crystal; functional; remark; single-path rate of place exchange between adatom and surface atom at 25 °C [s⁻¹]; single-path rate of place exchange between adatom and surface atom at 100 °C [s⁻¹]; single-path rate of place exchange between adatom and surface atom at 250 °C [s⁻¹]; single-path rate of place exchange between adatom and surface atom at 400 °C [s⁻¹]
lone W adatom on the Cr-alloyed Cu(100) surface, with Cr in 25% of top-layer sites; transition-state theory on RPBE; "not checked against measurements; the adatom is metastable, as it's lower once it enters or rearranges the surface; functionals disagree on its spin; the added element's arrangement is assumed; the prefactor is assumed, and may be tenfold off"; 870; 100000; 2.6e+07; 6.1e+08